Calculated properties

r2SCAN gives Ni3AuGe4 (Pm, #6) a net magnetic moment of 0.00 μB per atom. B3LYP predicts that In2VO4(AsO4) (Amm2, #38) has a formation energy of -1.87 eV per atom. HSE06 with spin-orbit coupling gives CsTh2As2P (P3m1) an excess of the least direct gap over the band gap by HSE06 with spin-orbit coupling of 0.13 eV and a narrowing of HSE06's band gap by spin-orbit coupling of 0.12 eV. r2SCAN predicts that the (10-1) facet of K2Dy2Cu4Sc2S9 (C2/m, #12) has a surface energy of 0.56 J/m². r2SCAN gives the (141) surface of V3Co2B4 (Immm) a work function of 4.39 eV. r2SCAN predicts that the (001) facet of Nb2GeB2 (Pmmn, #59) has an adsorption energy of whole H2O in r2SCAN of -0.12 eV. r2SCAN predicts that CeTi14Sn4TcO40 (P1, #1) has a density of 5.06 g/cm³ and an energy above competing phases of 47 meV/atom. r2SCAN gives the (100) facet of Sc2Ga4O9 (C2/m, #12) a surface energy of 0.66 J/m². r2SCAN gives Be4ThN4 (P4/nbm) a volume of 9.3 Å³ per atom. HSE06 predicts that AlAsO4 (P-42_1m, #113) has a calculated band gap of 3.45 eV. r2SCAN, against HSE06's band edges predicts that Zn(Ga) in 3R-AgGaO2 has a dopant acceptor level above the valence-band top of 0.11 eV and a defect's deepest level, from the nearer band edge of 0.11 eV. r2SCAN predicts that Y5Ir2O12 (C2/m, #12) has a shear modulus of 70 GPa and a Young's modulus of 183 GPa. r2SCAN gives ordered TiGe0.5Si1.5 (Pmmn, #59) a volume of 14.7 Å³ per atom. r2SCAN gives MnAl4 (Im-3m, #229) a largest atomic moment of 1.88 μB, a magnetisation of 0.00 T, a size of the spin polarisation at Fermi level of 0.00 % and a lead of parallel spins over the best other order of -146 meV per magnetic atom. r2SCAN gives Hf2C (P4_2/mnm, #136) a formation energy of -0.70 eV per atom. r2SCAN gives LiMgAl2 (I4/mmm) a net magnetic moment of 0.00 μB per atom. r2SCAN gives Ba2Hf6N9 (P-31m) a density of 9.77 g/cm³, a cohesive energy of 6.77 eV/atom and a states at Fermi level of 0.105 per eV per atom. r2SCAN gives the (010) facet of Tb3Pd3Ga8 (Cmcm, #63) a surface energy of 1.08 J/m². PBEsol predicts that LuYSeS (R3m) has a formation energy of -1.92 eV per atom. r2SCAN gives Ti8IrPt7Ge8 (Imm2, #44) (remark: the magnetic order is undecided) a largest atomic moment of 0.14 μB, a magnetisation of 0.02 T and a size of the spin polarisation at Fermi level of 6 %. r2SCAN+rVV10 gives MgSe (P6_3/mmc, #194) a volume of 24.3 Å³ per atom. HSE06 with spin-orbit coupling where it matters, averaged at 300 K, over all directions predicts that GePH4Cl3 (R3m, #160) has a mean hole mass in HSE06 of 0.30 mₑ. r2SCAN predicts that the (10-1) facet of ordered YGe0.5Si0.5 (P2_1/m, #11) has a work function of 2.40 eV. r2SCAN predicts that the (100) facet of SrNdScGeO6 (Pc, #7) has a surface energy of 1.41 J/m².